Calculated properties

Ir₃Al₄ [R-3m] was studied in r2SCAN meta-GGA, where its heat of formation equals -0.92 eV/atom.
A neutral Mo-on-Al antisite (14-fold site) in V2Mo2Al3 [R-3m] (28-atom cell) was studied in r2SCAN meta-GGA, where its maximum host-atom displacement Δr_max equals 0.052 Å.
BaTeSe [Imm2] was studied in GGA-PBEsol, where its volume per atom equals 34.3 Å^3/atom.
Within HSE06 hybrid DFT, the (100) surface of WAg [Cmme] (4.7 Å film) is found to have a density of states within about 0.2 eV of the Fermi energy of 0.520 states/eV per atom.
Within r2SCAN meta-GGA, a neutral missing Rh atom (V_Rh) in YScRhPt [P4mm] (32-atom cell, from the pure elements) is found to have a ΔEf of 1.77 eV.
Within GGA-PBEsol, Sc substituting for Zr in Zr2Ir6B [P4/mmm] (1 in 8) is found to have a ΔE_sub of 0.15 eV.
Ag₆Cd₂HgSn₃S₆Se₆ [P1] was studied in HSE06 hybrid DFT, where its average distance from Cd to its 4 nearest neighbors equals 2.622 Å.
The (010) surface of TaW3 [Immm] (6.7 Å film) was studied in r2SCAN+rVV10 (remark: doubtful), where its density of states within about 0.2 eV of the Fermi energy equals 0.864 states/eV per atom.
Within GGA-PBEsol, the (11-20) surface of TmPtP [P-6m2] (4.1 Å film) is found to have a work function of 4.13 eV.
Within GGA-PBEsol, Nb substituting for U (Nb_U) in UNi₂ [P6₃/mmc] (1 in 12) (remark: doubtful) is found to have a density of states within about 0.4 eV of the Fermi energy of 1.768 states/eV per atom, a total spin magnetic moment of the cell of 12.31 μ_B and a max. atomic spin moment ms of 1.076 μ_B.
Ti2N2O [Cmc21] was studied in HSE06 hybrid DFT, where its calculated energy band gap equals 3.24 eV.
Within WC, Rh₇In [Fm-3m] is found to have a density of states within about 0.4 eV of the Fermi energy of 1.112 states/eV per atom.
A two-dimensional structure of W₂Mo₃S₅Se₅ [Cm] (1 layer) was studied in r2SCAN+D3(BJ) (remark: doubtful), where its ionization potential equals 5.80 eV.
The (110) surface of MnFe₂Ni₃ [Amm2] (7.4 Å film) was studied in r2SCAN meta-GGA, where its work function equals 4.11 eV.
Eu substituting for Ba (Eu_Ba) in BaZnIn₄ [P2₁/m] (1 in 4) was studied in GGA-PBEsol, where its ΔE_sub equals 0.07 eV.
Within HISS, the (11-20) surface of Sc4InC2S [P-6m2] (5.0 Å film) is found to have a calculated energy band gap of 0.00 eV.
A neutral missing Al atom (V_Al) in Sc₃CoAl₃Sn₂ [P31m] (27-atom cell) was studied in r2SCAN meta-GGA, where its average outward breathing displacement of the defect's nearest neighbours equals -0.025 Å and its maximum host-atom displacement Δr_max equals 0.150 Å.
The (10-11) surface of Nb₂W₅ [R-3m] (7.6 Å film) was studied in SevenNet-0 (machine-learned potential), where its surface energy γ equals 3.87 J/m^2.
As substituting for Ru (As_Ru) in rutile RuO₂ (1 in 8) was studied in HSE06 hybrid DFT, where its density of states within about 0.4 eV of the Fermi energy equals 0.246 states/eV per atom.
Within AK13, Mo substituting for W (Mo_W) (site 1 of 2) in Mn₃WO₆ [R-3] (1 in 4) (remark: not the ground state) is found to have an E_onset (α = 10 μm⁻¹) of 1.103 eV, a power reflection coefficient at 589 nm of 20.54 %, a real part of the complex refractive index at 589 nm of 2.112, an extinction coefficient k at 589 nm of 0.973, a real part of the complex refractive index at 193 nm of 2.097 and an extinction coefficient k at 193 nm of 0.863.
Ag₂GaSnSe₄ [I-4] was studied in r2SCAN meta-GGA, where its cell parameter a equals 6.085 Å and its lattice constant c equals 11.87 Å.
Within DFT-LDA, Pb₅SSe₂Te₂ [I4mm] is found to have a calculated direct band gap of 0.550 eV.
A neutral missing Sr atom (V_Sr) in Sr₂Au₄InGa₃ [P-4m2] (30-atom cell, from the pure elements) was studied in PET-MAD-S 1.6 (machine-learned potential), where its ΔEf equals 3.37 eV.
The (100) surface of CoPt3Ni2 [C2/m] (19.4 Å film) was studied in HSE06 hybrid DFT, where its net magnetic moment μ equals 0.93 μB per atom.